Formula  Space group  Method  Mean atomic volume [Å³ per atom]
BaRuRhGe₂  I4̄m2  revTPSS  20.4
Nb7MoN12  Pm  r²SCAN  9.9
Na₂LiSi₃B₃  P6₃/mcm  r²SCAN  15.2
Li₅IrSn₂  P4̄m2  r²SCAN  16.4